Computed values

In4Al4AsP3Sb4 (space group R3m) by SevenNet-l3i5+D3(BJ) (machine-learned potential) -> bulk modulus 56 GPa